When HfTiO4 [Pc] (on the lattice of HfZrO4) is calculated with GGA-PBE, the hole mass (harmonic mean over directions) is 1.214 m_e. We ran TPSS on W3MoSe8 [No. 44] (ε_biax = -2.25% in the (010) plane, all other strains zero) and found that its hole mass (harmonic mean over directions) is 0.979 m_e. When Ga2AlSbAs2 [No. 8] (ε_biax = +2% in the (001) plane, all other strains zero) is calculated with SCAN, the hole mass (harmonic mean over directions) is 0.092 m_e. We ran GGA-PBEsol on BaLaBiCl8 [No. 5] (uniaxial strain ε = +2% along [010]) and found that its hole mass (harmonic mean over directions) is 1.680 m_e, its energy relative to the unstrained cell is 1.977 meV/atom and its uniaxial stress, positive in tension is 1.280 GPa. When K4Cl3Br [R-3m] (+2% biaxial strain in the (0001) plane) is calculated with RPBE+D3, the hole mass (harmonic mean over directions) is 2.507 m_e. We ran GLLB-SC on AlBN2 [No. 156] (+1% isotropic strain within the (0001) plane) and found that its hole mass (harmonic mean over directions) is 0.807 m_e. When AlB6N7 [No. 42] (at 1 GPa) is calculated with DFT-LDA, the hole mass (harmonic mean over directions) is 1.125 m_e. We ran GGA-PBEsol on Sr2ZrPbO6 [Pmm2] (remark: doubtful) and found that its hole mass (harmonic mean over directions) is 1.415 m_e. We ran r2SCAN+D3(BJ)-ATM on SrCaTi2O6 [No. 65] and found that its hole mass (harmonic mean over directions) is 1.144 m_e. When cubic Cs3Sb [Fm-3m] (-1% uniaxial strain along [110]) is calculated with r²SCAN (remark: doubtful), the hole mass (harmonic mean over directions) is 0.780 m_e. When MgZr2O5 [No. 63] is calculated with GGA-PBE (remark: doubtful), the hole mass (harmonic mean over directions) is 1.202 m_e. When Pb4SSeTe2 [No. 160] (+1% isotropic strain within the (0001) plane) is calculated with rVV10, the hole mass (harmonic mean over directions) is 0.099 m_e. We ran DFT-LDA on In3GaP4 [No. 160] (uniaxial strain ε = +3% along [0001]) and found that its hole mass (harmonic mean over directions) is 0.101 m_e. When Cs2RbTaSe8 [No. 121] is calculated with GGA-PBE, the hole mass (harmonic mean over directions) is 1.110 m_e. We ran GGA-PBEsol on PbCd2SeTe2 [Cm] and found that its hole mass (harmonic mean over directions) is 0.575 m_e. We ran r²SCAN on HfTiSnSiO8 [No. 119] and found that its hole mass (harmonic mean over directions) is 1.509 m_e. When ZnSiO3 [C2/m] (-1.5% uniaxial strain along [010]) is calculated with GLLB-SC (remark: doubtful), the hole mass (harmonic mean over directions) is 1.341 m_e. When a 2D sheet of tin monoxide is calculated with DFT-LDA, the hole mass (harmonic mean over directions) is 1.103 m_e. We ran DFT-LDA on ZrSnS3Se [No. 156] (uniaxial strain ε = +1.5% along [1-100]) (remark: doubtful: the gap is so narrow that the bands may be inverted) and found that its hole mass (harmonic mean over directions) is 0.289 m_e. We ran GGA-PBEsol on GeHfO4 [No. 65] and found that its hole mass (harmonic mean over directions) is 1.696 m_e. When Bi3AsO7 [No. 2] (+1% isotropic strain within the (001) plane) is calculated with r2SCAN+rVV10 (remark: doubtful), the hole mass (harmonic mean over directions) is 1.736 m_e. When AgMg2GaSe4 [Pmn21] (+1.2% biaxial strain in the (010) plane) is calculated with GGA-PBEsol, the hole mass (harmonic mean over directions) is 0.422 m_e, the energy relative to the unstrained cell is 1.570 meV/atom and the mean in-plane stress, positive in tension is 0.874 GPa. We ran PBE+D3 on Mg2GeSiN4 [P21] (+1% biaxial strain in the (010) plane, other dimensions held) and found that its hole mass (harmonic mean over directions) is 1.562 m_e. When ZrTi3O8 [No. 65] (ε_biax = -2.4% in the (010) plane, all other strains zero) is calculated with GGA-PBE, the hole mass (harmonic mean over directions) is 2.784 m_e, the energy relative to the unstrained cell is 26.77 meV/atom and the mean in-plane stress, positive in tension is -16.32 GPa. We ran GGA-PBEsol on Y2Sc2InN5 [No. 160] (+1.5% isotropic strain within the (0001) plane) and found that its hole mass (harmonic mean over directions) is 0.615 m_e, its energy relative to the unstrained cell is 7.069 meV/atom and its mean in-plane stress, positive in tension is 5.891 GPa. When Al2SeS [No. 156] (at 4.5 GPa) is calculated with rev-vdW-DF2, the hole mass (harmonic mean over directions) is 0.398 m_e. We ran r²SCAN on Ga2Al2SbAs3 [No. 8] and found that its hole mass (harmonic mean over directions) is 0.144 m_e. When Ba2SrTi3O9 [Cm] (+1% biaxial strain in the (001) plane, other dimensions held) is calculated with r²SCAN (remark: doubtful), the hole mass (harmonic mean over directions) is 1.297 m_e. When cubic gallium phosphide is calculated with PBE+D3, the hole mass (harmonic mean over directions) is 0.199 m_e. Experiment gives GaP (F-43m) a hole mass of 0.67 m_e (sphalerite). When BaPbTi2O6 [I4mm] is calculated with optB86b-vdW (remark: doubtful), the hole mass (harmonic mean over directions) is 1.525 m_e. We ran GFN1-xTB (tight binding) on GeSi3 [Pmm2] (remark: doubtful: the gap is so narrow that the bands may be inverted) and found that its hole mass (harmonic mean over directions) is 0.236 m_e. We ran GGA-PBE on Ba3Ti2SnO9 [P4/mmm] (at 4 GPa) (remark: doubtful) and found that its hole mass (harmonic mean over directions) is 1.190 m_e.